First-principles data

When B19 MoIr (Pmma, #51) (at the r2SCAN equilibrium geometry, lattice constants ordered b < a < c) is calculated with r2SCAN+SOC, the ballistic conductance per area (across the (001) plane) is 0.867 ×10¹⁵ S/m², the ballistic conductance per area (across the (100) plane) is 0.966 ×10¹⁵ S/m², the ballistic conductance per area (across the (010) plane) is 1.10 ×10¹⁵ S/m², the ballistic conductance per area (across the (110) plane) is 1.10 ×10¹⁵ S/m², the ballistic conductance per area (across the (101) plane) is 0.969 ×10¹⁵ S/m² and the ballistic conductance per area (across the (011) plane) is 1.06 ×10¹⁵ S/m².
We ran HSE06 on orthorhombic Zr2CuGe4 (Cmcm, #63) (r²SCAN geometry, c < a < b setting) and found that its ballistic conductance per area (across the (001) plane) is 0.370 ×10¹⁵ S/m², its ballistic conductance per area (across the (100) plane) is 0.400 ×10¹⁵ S/m², its ballistic conductance per area (across the (010) plane) is 0.177 ×10¹⁵ S/m², its ballistic conductance per area (across the (110) plane) is 0.398 ×10¹⁵ S/m², its ballistic conductance per area (across the (101) plane) is 0.348 ×10¹⁵ S/m² and its ballistic conductance per area (across the (011) plane) is 0.369 ×10¹⁵ S/m².
We ran PBEsol on tetragonal SrRu2P2 (I4/mmm, #139) (at the r2SCAN equilibrium geometry) and found that its ballistic conductance per area (across the (001) plane) is 0.313 ×10¹⁵ S/m², its ballistic conductance per area (across the (100) plane) is 0.374 ×10¹⁵ S/m², its ballistic conductance per area (across the (110) plane) is 0.365 ×10¹⁵ S/m², its ballistic conductance per area (across the (101) plane) is 0.380 ×10¹⁵ S/m² and its ballistic conductance per area (across the (111) plane) is 0.366 ×10¹⁵ S/m².
When orthorhombic Lu2NiSn6 (Cmmm, #65) (after r2SCAN structural relaxation, unit cell with a < c < b) is calculated with HSE06, the ballistic conductance per area (across the (001) plane) is 0.436 ×10¹⁵ S/m², the ballistic conductance per area (across the (100) plane) is 0.506 ×10¹⁵ S/m², the ballistic conductance per area (across the (010) plane) is 0.236 ×10¹⁵ S/m², the ballistic conductance per area (across the (110) plane) is 0.500 ×10¹⁵ S/m², the ballistic conductance per area (across the (101) plane) is 0.454 ×10¹⁵ S/m² and the ballistic conductance per area (across the (011) plane) is 0.432 ×10¹⁵ S/m².